Compound & Space group & Case & experiment & Theory & Remark & γ$_{surf}$ [J/m²] \\
\hline
(100)-oriented tetragonal rutile vanadium dioxide surface & - & slab thickness = 6.8 Å & - & PET-OMAD-S (machine-learned potential) & - & 0.75 \\
Al3InAsSb3 & R3m & (11-20) surface, 8.7 Å film & - & DFT-r2SCAN & - & 0.92 \\
GaAl & Aem2 & (100) surface, 4.6 Å film & - & r²SCAN+D3(BJ) & doubtful: it includes the strain energy of another functional's geometry & 0.93 \\
(110)-oriented body-centered cubic tungsten surface & - & slab thickness = 13.4 Å & W (Im-3m): mean surface energy 2.9 J/m² & DFT-PBEsol & - & 3.53 \\
GaAl3O6 & R-3 & (11-20) surface, 9.8 Å film & - & PET-MAD-S 1.6 (machine-learned potential) & - & 1.67 \\
cobalt nickel silicide CoNi$_2$Si$_6$ & Immm, #71 & (001) facet, slab thickness = 11.3 Å & - & PET-OMat-S (machine-learned potential) & - & 1.31 \\
(10$\bar{1}$0)-oriented magnesium telluride surface & P6$_3$mc, #186 & slab thickness = 12.0 Å & - & vdW-DF-cx & doubtful: it includes the strain energy of another functional's geometry & 0.54 \\
Au2AgSn & P-6m2 & (11-20) surface, 4.2 Å film & - & PBE+D3(BJ) & doubtful: it includes the strain energy of another functional's geometry & 1.04 \\
(001)-oriented B20 nickel monosilicide surface & P2$_1$3, #198 & slab thickness = 8.9 Å & - & RPBE & doubtful: it includes the strain energy of another functional's geometry & 0.73 \\
(311)-oriented γ-nickel surface & - & slab thickness = 8.3 Å & Ni (Fm-3m): mean surface energy 2.385 J/m² (high temperature, printed temperature unit doubtful) & DFT (LDA) & - & 2.94 \\
PdAuSn$_8$ intermetallic & C222, #21 & (100) facet, slab thickness = 9.9 Å & - & PET-OMat-S (machine-learned potential) & - & 0.54 \\
NbS & P-6m2 & (11-20) surface, 4.9 Å film & - & PET-OMat-S (machine-learned potential) & - & 0.99 \\
(100)-oriented ordered ReSi$_{0.5}$Ge$_{0.5}$ surface & P2$_1$, #4 & slab thickness = 9.6 Å & - & DFT-PBEsol & - & 2.16 \\
magnesium tin sulfide Mg$_2$SnS$_3$ & Immm, #71 & (010) facet, slab thickness = 5.5 Å & - & DFT-PBE & doubtful: it includes the strain energy of another functional's geometry & 0.16 \\
(001)-oriented B-tantalum(V) oxide surface & - & slab thickness = 8.1 Å & - & DFT-r2SCAN & - & 1.72 \\
TaGe2 & P6222 & (0001) surface, 11.2 Å film & - & PET-MAD-S 1.6 (machine-learned potential) & - & 1.68 \\